DFT results

Task: estimate the rev-vdW-DF2//r2SCAN+rVV10 result for MeOH adsorbed on hydroxylated monoclinic ZrO2(-111), with 4.5 bridging OH per nm² (coverage 0.75 per nm², intact) (remark: not checked against measurements; a bond of the surface opens).
Answer: adsorption energy (negative if bound) -1.22 eV

Q: What does rev-vdW-DF2 give for the reaction Ti(CH3CH(CH3)O)3(CH3C(CH3)O)* → Ti(CH3CH(CH3)O)3* + CH3C(CH3)O* on Al-terminated γ-TiAl(110) (remark: the barrier may be too low, as DFT didn't follow the whole path)?
A: The Ti-O distance in the transition state (breaking bond) is 3.89 Å, the magnitude of the transition state's imaginary frequency (rigid slab) is 55 cm-1, the net Bader charge on the adsorbate in the transition state is -2.73 e and the zero-point correction to the forward barrier is -0.03 eV.

Task: estimate the DFT (r2SCAN) result for Cr on Ge's site in zinc-blende GeSi (space group F-43m).
Answer: unpaired electrons (charge 0) 2, unpaired electrons (charge -1) 3, local moment on the Cr atom (charge 0, in its PAW sphere) 2.55 μB and local moment on the Cr atom (charge -1, in its PAW sphere) 2.74 μB

Task: estimate the r2SCAN-D4/SMD//B3LYP-D4 result for the aqueous cleavage of the Si-O bond of Si(CH3)3-OSiH3 (a cluster model of a low-k organosilicate) by acetic acid (3 further explicit waters, etchant at 1 mol/L, associative path) (remark: this method missed its lab check).
Answer: Gibbs energy of the reactant complex relative to the separated reactants (25 °C) 25.1 kJ/mol, Gibbs energy of the first transition state relative to the separated reactants (Si-O forms, 25 °C) 113.3 kJ/mol, Gibbs energy of the intermediate relative to the separated reactants (adduct, 25 °C) 109.4 kJ/mol and Gibbs energy of the product complex relative to the separated reactants (25 °C) 48.5 kJ/mol

Q: What does harmonic transition-state theory on optB88-vdW//rev-vdW-DF2 give for the reaction Mo((CH3)3CN)2(N(CH3)2)2* → Mo((CH3)3CN)(N(CH3)2)2* + (CH3)3CN* on Si-terminated hexagonal MoSi2(10-11) (remark: the same calculation in rev-vdW-DF2 missed its lab check on barriers; the saddle has no imaginary mode on a rigid slab)?
A: The log10 of the forward rate constant in s⁻¹ (200 °C) is 6.0, the log10 of the forward rate constant in s⁻¹ (300 °C) is 7.1, the log10 of the forward rate constant in s⁻¹ (400 °C) is 7.9, the log10 of the backward rate constant in s⁻¹ (300 °C, per site at unit coverages) is -6.2 and the log10 of the reaction probability per collision from the gas (300 °C) is 0.0.

Q: What does r2SCAN+rVV10 on rev-vdW-DF2 geometries give for an ordered monolayer of the thiol C18H38S (R-SH → RS* + ½ H2, R = octadecyl) on clean TiN(100) surface (3.74 molecules per nm², 1 per cell) (remark: not checked against measurements)?
A: The reaction energy per molecule (from the uncoated surface and the gas, negative if favourable) is -2.75 eV and the work function of the uncoated surface is 2.80 eV.

Q: What does r2SCAN+rVV10 give for an a-HfO2 surface after ligand exchange of 1.7 OH/nm² by Cl, starting from 6.7 OH/nm² (1.20 nm² cell) (remark: a rebuilt layer, which a real surface needn't reach; from a provisional projection; one patch of a glass that a learned potential made)?
A: The mean Cl-Hf ICOHP (added Cl bonded to 1 Hf) is -3.87 eV and the mean Cl-Hf bond order ICOBI (added Cl bonded to 1 Hf) is 0.59.

Task: estimate the r2SCAN+rVV10//rev-vdW-DF2 result for Al(Me-amd)Cl2(ads) → AlCl2(ads) + Me-amd(ads) on IrAl(110) (Al/Ir-terminated) (Me-amd: N,N'-dimethylacetamidinate) (remark: the same calculation in rev-vdW-DF2 missed its lab check).
Answer: activation barrier from the adsorbed reactant 0.19 eV and energy of the transition state relative to the gas-phase reactant -2.18 eV

Q: What does DFT (r2SCAN) give for a Ga atom (bonded to 5 O; 3.86 Å from the defect) at interstitial H (charge -1; as H on metal; nearest metals Ga at 1.5 Å, Ga at 2.7 Å, Ga at 2.9 Å, Ga at 3.1 Å and Ga at 3.4 Å) in non-crystalline Ga2O3 (remark: not checked against measurements; a learned potential made the glass; usually not the lowest form at this charge; without the cell's charged background, about 0.2 eV higher per unit of positive charge; with the core hole its sign may differ)?
A: The initial-state Ga 1s binding-energy shift (relative to its element's mean in the defect-free film) is -0.34 eV and the initial-state Ga 1s binding-energy shift (relative to the same atom without the defect) is -0.14 eV.

Task: estimate the RPBE//r2SCAN+rVV10 result for the reaction Mg(HCOO)2* → Mg vacancy + Mg(HCOO)2(g) at a top Mg atom (originally bonded to 5 F) on MgF2(110) facet (1.58 nm² cell) (remark: not checked against measurements; a state may be metastable).
Answer: desorption energy of the etch product 2.81 eV

Task: estimate the scalar-relativistic ωB97M-V result for an isolated pair of neutral Hg and Bi atoms (lowest electronic state found, head-on collision, by centre-of-mass energy) (remark: not checked against measurements; lacks spin-orbit coupling, which matters here).
Answer: distance of closest approach (at 1 eV) 2.433 Å, distance of closest approach (at 3 eV) 2.167 Å, distance of closest approach (at 10 eV) 1.887 Å, distance of closest approach (at 30 eV) 1.625 Å and distance of closest approach (at 100 eV) 1.339 Å

Task: estimate the HSE06 + transition-state theory with a kT/h prefactor result for a Si dangling bond with three Si back-bonds near the SiO2/Si0.75Ge0.25(001) interface, the Si0.75Ge0.25 strained to Si (0.8 Å into the Si0.75Ge0.25 from interface 2, total charge +1, reaction: Si-H → bare Si + H in a nearby bond) (remark: one path at one site in one model; the products have a lower arrangement; this method missed its lab check).
Answer: log10 of the zero-point-corrected reverse rate per second (at 125 °C) 5.5 and log10 of the zero-point-corrected reverse rate per second (at 400 °C) 8.8

Q: What does ωB97M-V//ωB97X-D3(BJ) give for the gas-phase dissociative electron attachment e⁻ + SiH(NHtBu)2 → Si(NHtBu)2 + H⁻ (remark: not checked against measurements)?
A: The thermochemical threshold energy at 0 K is 0.82 eV.

Task: estimate the DFT (r2SCAN) result for Co on Zn's site at the prismatic stacking fault on (11-20) in ZnO (space group P63mc) (with a shift of 1/2[1-101], charge 0).
Answer: Bader charge of Co (on the site nearest the fault plane) 1.27 e, distance from Co to its nearest atom (on the site nearest the fault plane) 1.942 Å, Bader charge of Co (far from the fault) 1.28 e, distance from Co to its nearest atom (far from the fault) 1.973 Å and relaxation volume (far from the fault) 0.0 Å³

Task: estimate the r2SCAN with semicore states result for a Zn atom (bonded to 5 O at 1.91 to 2.45 Å) in melt-quenched amorphous InGaZnO4 (quench rate 3 K/ps) (defect-free, quenched sample 1) (remark: such values missed their lab check; a learned potential made the glass; the sign means little, as η is near 1).
Answer: quadrupole coupling C_Q of ⁶⁷Zn 19.5 MHz

Task: estimate the scalar-relativistic r2SCAN result for the Tc + Hf system (two neutral atoms in free space) (lowest electronic state found, the interaction energy over the bare nuclei's repulsion) (remark: not checked against measurements).
Answer: screening function (0.8 Å apart) 0.0107, screening function (0.9 Å apart) 0.00707 and screening function (1 Å apart) 0.00463